Calculated properties

## an O vacancy holding one H in amorphous InGaZnO4 of low density (5.24 g/cm³), 21 sampled sites that can trap electrons, Fermi level at the conduction band minimum
HSE06 (relaxed in HSE06) results
remark: a learned potential made the glass; not checked against measurements
proportion of sites with a stable charge of +1: 95 %
proportion of sites with a stable charge of -1: 5 %

## H interstitial in amorphous In-Zn-O (In:Zn = 2:1), EF = EC, 32 sampled sites capable of trapping electrons
r²SCAN results
remark: a learned potential made the glass
proportion of sites with a stable charge of +1: 100 %